Computed values

We ran WC on ZnCoCa$_2$O$_2$S$_2$ [P3m1] and found that its total magnetic moment per atom is 0.36 Bohr magnetons per atom.
When Ir$_2$FeGe [Fm-3m] is calculated with DFT (LDA), the total magnetic moment per atom is 0.92 Bohr magnetons per atom.
We ran LAK on Pb2FeTaO6 [Pmm2] (-1% uniaxial strain along [001]) (remark: not the ground state) and found that its total magnetic moment per atom is 0.50 Bohr magnetons per atom.
When AlCr$_4$N$_3$ [P6$_3$/mmc] (on the lattice of Ti4AlN3) is calculated with DFT-r2SCAN, the total magnetic moment per atom is 1.40 Bohr magnetons per atom.